Computed values

Calculations on MgHf2Pt2 [P4/mbm] with r²SCAN yield a V/N of 19.1 Å^3/atom.

Calculations on the (100) facet of YScO₂S [No. 99] (a half layer of ScOS termination above YO) with r²SCAN yield an outward relaxation of surface Sc atoms relative to the slab center of -0.10 angstrom, an outward relaxation of surface O atoms relative to the slab center of -0.04 angstrom and an outward relaxation of surface S atoms relative to the slab center of -0.33 angstrom.

Calculations on a complex of an Al-on-Zr substitution and a Sc-on-Zr substitution in monoclinic ZrO₂ with HSE06 (remark: the host may rearrange around Al_Zr–Sc_Zr(0)) yield a binding energy for neutral pair from neutral constituents (positive = bound) of 1.13 eV.

Calculations on the (10-10) facet of SmIr₃B₂ [No. 191] (B termination above 2 Ir) with r²SCAN yield a work function Φ of 5.32 eV.

Calculations on MgGa₂Se₂S₂ [No. 166] with r2SCAN+rVV10 with HSE06 band edges yield a p-type Fermi-level pinning energy relative to the valence band maximum of 0.65 eV and an n-type doping limit below the CBM of -0.16 eV.

With r2SCAN with HSE06 band edges, we obtain for BaMgAsF [No. 129] an n-type doping limit below the CBM of -0.25 eV.

With r²SCAN, we obtain for a neutral vacant Ca site in Ca₃MoO₆ [No. 148] (Ca-rich) a formation energy of 9.51 eV.

With r2SCAN+rVV10 with HSE06 band edges, we obtain for S on W's site in WSeS [P-3m1] a ZPL for capture of a valence-band hole (initial charge state -1) of 0.76 eV, a Franck–Condon shift for hole capture at charge -1 of 0.04 eV, a PL band maximum ħω_max for radiative capture of a VBM hole in charge state -1 of 0.72 eV and a spectral width of the emission at T = 300 K (h⁺ capture, initial q = -1) of 0.10 eV.

Calculations on the (001) facet of CaMg₄Ag [No. 51] (Ca termination above 2 Mg) with r²SCAN yield a mean in-plane tensile surface stress of 0.3 N/m.

With r2SCAN with HSE06 band edges, we obtain for Hg on Cd's site in Mg2HgCdS4 [I-42m] (in the growth that favours it most) an E_form at the VBM (q = +2) of -0.42 eV and an E_form at the VBM (q = 0) of 0.08 eV.

Calculations on the (010) facet of ZnPt₂AuO₆ [No. 65] (a half layer of ZnAu termination above 2 O) with r²SCAN yield an outward relaxation of surface Zn atoms relative to the slab center of -0.80 angstrom and an outward relaxation of surface Au atoms relative to the slab center of 0.17 angstrom.

Calculations on the (11-2) facet of La₅Ir₂O₁₂ [No. 12] (O termination above IrO₄, from the bulk band edges) with r²SCAN yield an ionization potential (IP) of 4.24 eV.

Calculations on the (101) facet of Sr₃SnS₄ [No. 139] (a half layer of SnS termination above SrS) with r2SCAN+rVV10 yield a mean in-plane tensile surface stress of 0.4 N/m.

With r2SCAN with HSE06 band edges, we obtain for a Co-on-Y substitution in Y₂(CO₃)₃ [No. 199] (remark: further charges may be stable) a ZPL (e⁻ capture at q = +1) of 5.82 eV, a reorganization energy for electron capture by the q = +1 defect of 0.93 eV, an emission peak energy for radiative electron capture in charge state +1 of 4.90 eV and a PL band width W(300 K) for electron capture by the +1 state of 0.72 eV.

Calculations on a Cr-on-Cu substitution in chalcopyrite CuAlSe₂ (in the growth that favours it most) with r2SCAN with HSE06 band edges yield a defect formation energy at mid-gap of 1.15 eV.

Calculations on the (120) facet of wurtz-stannite Li₂CdSiS₄ (Li termination above S, Cd, a half layer of S and S) with r²SCAN yield a position of filled surface states above the valence band edge of 0.14 eV and a mean in-plane tensile surface stress of 0.1 N/m.